crystal  space group  functional  formation energy from the elements [eV atom⁻¹]
Ag<sub>3</sub>AuS<sub>2</sub>  Ibam, orthorhombic  DFT-HSE06  -0.1